{"formula": "a-InGaZnO4", "case": "In atom (bonded to 5 O; to 6 O without the defect; 2.45 Å from the defect) at an O vacancy (charge 0; the missing O was bonded to 3 In and 1 Ga; nearest metals In at 1.9 Å, In at 2.0 Å, In at 2.5 Å, Ga at 2.5 Å and Ga at 2.9 Å)", "xc": "r2SCAN meta-GGA", "remark": "not checked against measurements; a learned potential made the glass; with the core hole its sign may differ", "initial-state In 1s binding-energy shift (relative to its element's mean in the defect-free film) [eV]": -0.24, "initial-state In 1s binding-energy shift (relative to the same atom without the defect) [eV]": -0.03}